DFT results

With DFT-PBE, we obtain for Ga₂Al₃BSb₆ in P3m1, No. 156 a V/N of 28 Å³/atom.

With MACE-MPA-0 (machine-learned potential), we obtain for Ba₂ZrPbO₆ in P4/mmm, No. 123 a V/N of 16 Å³/atom.

Calculations on RuCoSi₂ in P4/mmm, No. 123 with MACE-MPA-0 (machine-learned potential) yield a V/N of 12 Å³/atom.

Calculations on Ga3AlP4 in Amm2 (+1% biaxial strain in the (001) plane) with DFT-PBE yield a V/N of 21 Å³/atom.